formula, space group, case, method, remark, result, lab value
Fe-Co-Ni compound FeCo4Ni7, P-1, "(0 0 1)-oriented surface, t_film = 12.0 Å", HSE06 hybrid DFT, -, computed band gap Eg 0.00 eV, -
Lu-Cu-In compound LuCuIn, P-62m, "(10-10)-oriented surface, t_film = 6.3 Å", BEEF-vdW, doubtful: it includes the strain energy of another functional's geometry, specific surface energy 1.34 J/m^2, -
CdS, Cm, -, HSE06 hybrid DFT, -, computed largest gap near EF 2.164 eV; computed gap between the highest occupied and lowest unoccupied levels 2.164 eV, "CdS (greenockite, P63mc): band gap 2.4 eV"
KMgSbBr2Cl4, C2, -, r2SCAN meta-GGA, -, Debye temperature derived from elastic moduli 154.9 K, -
Ti-V-Ir compound Ti4VIr3, I4/mmm, -, PET-OMat-S (machine-learned potential), -, G_Hill 81.01 GPa; Hill-averaged Young's modulus 214.2 GPa; C11 313.7 GPa; C12 136.7 GPa; C13 141.6 GPa; C33 335.9 GPa, -
Fe-Ga-Al compound Fe3GaAl, R-3m, "point defect Cd_Al, x_Cd = 25%", rVV10, -, density of electronic states g(E) within roughly 0.4 eV on either side of the Fermi level 0.837 states/eV per atom; spin polarization near EF -16.71 %; total spin moment per cell 20.94 μB; maximum site-projected spin moment 1.837 μB, -
calcium iridium rhodium phosphide Ca2Ir3RhP4, C222, "point defect As_P (site 1 of 3), 1 out of 12", DFT (PBEsol), -, substitution energy 0.96 eV, -
rhodium platinum silicide RhPtSi, F-43m, "point defect Zn_Pt, 1 out of 8", optB88-vdW, -, density of electronic states g(E) within roughly 0.4 eV on either side of the Fermi level 0.278 states/eV per atom, -
Co-Al compound CoAl5, P-3m1, -, DFT (PBEsol), -, lattice constant a 2.794 angstrom; unit-cell edge length c 13.10 angstrom, -
lanthanum iridium rhodium arsenide LaIrRhAs2, P4/nmm, "(1 0 0)-oriented surface, t_film = 4.3 Å", r2SCAN meta-GGA, -, mean nearest-neighbour (NN) spacing 2.472 angstrom; film thickness t from the outermost nuclear positions 3.174 angstrom; minimum atomic pair distance r_min 2.401 angstrom, -
Ti-Ir-Pt compound Ti3Ir2Pt, P4/mmm, "(1 0 1)-oriented surface, t_film = 11.1 Å", HSE06 hybrid DFT, -, density of electronic states g(E) within roughly 0.2 eV on either side of the Fermi level 0.486 states/eV per atom, -
Ni2AuSn2Sb2, R-3m, "(10-11) surface, 7.3 Å film", r2SCAN meta-GGA, -, work function 4.41 eV, -
platinum bismuth selenide Pt2BiSe3, R-3m, "neutral point defect v_Pt (6-fold site), 48-site supercell", DFT-LDA, -, density of electronic states g(E) within roughly 0.4 eV on either side of the Fermi level 0.366 states/eV per atom, -
barium ruthenium platinum oxide BaRuPtO6, P312, "(11-20)-oriented surface, t_film = 5.3 Å", DFT (PBEsol), -, VBM depth below vacuum 5.72 eV, -
Cr4Ru8Be3Sn, Pm-3m, -, r2SCAN meta-GGA, -, magnetization M 0.20 μB per atom, -
Ti-Nb-Co-Al compound TiNbCo4Al2, P-4m2, "point defect Ta_Nb, 1 out of 4", r²SCAN+rVV10, -, density of electronic states g(E) within roughly 0.4 eV on either side of the Fermi level 0.755 states/eV per atom, -
indium aluminum arsenide InAl5As6, P-4m2, "point defect S_As (site 2 of 3), 1 out of 12", DFT (PBEsol), -, computed largest gap near EF 0.931 eV; computed gap between the highest occupied and lowest unoccupied levels 0.000 eV, -
Ag3NO3Se, R3c, "point defect Sn_Se, 1 out of 4", HSE06 hybrid DFT, doubtful: it includes the strain energy of another functional's geometry, substitution energy 1.25 eV, -
lanthanum nickel oxide LaNiO3, R-3c, "point defect Cr_Ni, 1 out of 8", HISS, -, density of electronic states g(E) within roughly 0.4 eV on either side of the Fermi level 0.046 states/eV per atom; spin polarization near EF 100 %; total spin moment per cell 10 μB; maximum site-projected spin moment 2.579 μB, -
indium aluminum nitride In2AlN3, P3m1, "point defect S_N (site 2 of 6), 1 out of 18", MACE-MPA-0 (machine-learned potential), -, substitution energy 0.31 eV, -
Ba2CaTeO6, -, "slab model of the (110) surface, about 12 Å thick, with selenium in place of the outermost oxygen", HSE06 hybrid DFT, -, conduction band minimum below the vacuum level 3.77 eV, -
Ca-Y-Pt compound CaY4Pt5, P4/mmm, "(1 0 1)-oriented surface, t_film = 13.5 Å", r²SCAN+SOC, doubtful: it includes the strain energy of another functional's geometry, specific surface energy 1.58 J/m^2, -
Ta-W compound Ta10W, C2/m, "(0 0 1)-oriented surface, t_film = 18.5 Å", HSE06 hybrid DFT, doubtful: it includes the strain energy of another functional's geometry, specific surface energy 3.03 J/m^2, -
Ti2CF2, -, "neutral C vacancy in a sheet, 45-atom cell", r²SCAN+D3(BJ)-ATM, -, density of electronic states g(E) within roughly 0.4 eV on either side of the Fermi level 0.398 states/eV per atom, -
NaZr2AsTe2, R-3m, "neutral As vacancy, 24-atom cell", HSE06 hybrid DFT, -, density of electronic states g(E) within roughly 0.4 eV on either side of the Fermi level 0.315 states/eV per atom, -
Mg2Zn5S7, R3m, "Cd substituting for Mg (site 2 of 2), 1 in 6", HSE06 hybrid DFT, -, computed largest gap near EF 3.418 eV; computed gap between the highest occupied and lowest unoccupied levels 3.418 eV, -
SrAlSiH, P3m1, -, r2SCAN meta-GGA, -, cell volume per atom 19.1 A^3/atom, -
cubic dititanium carbide, -, -, DFT-LDA, -, density of electronic states g(E) within roughly 0.4 eV on either side of the Fermi level 0.546 states/eV per atom, -
ordered Hf0.5Ti0.5Te2, P2/m, -, HSE06+D3(BJ), -, computed band gap Eg 0.00 eV, -
Ba-Cu-Bi compound BaCuBi, P-6m2, "point defect Ag_Cu, 1 out of 8", r²SCAN+SOC, -, substitution energy -0.26 eV, -
Y8As3PS4, R-3m, "neutral S vacancy (site 2 of 2), 32-atom cell, from the pure elements", HSE06 hybrid DFT, doubtful: it includes the strain energy of another functional's geometry, defect formation energy 4.59 eV, -
tantalum tungsten molybdenum silicide TaW2MoSi8, C2/m, "neutral point defect C_i, 36-site supercell", HSE06 hybrid DFT, -, density of electronic states g(E) within roughly 0.4 eV on either side of the Fermi level 0.161 states/eV per atom, -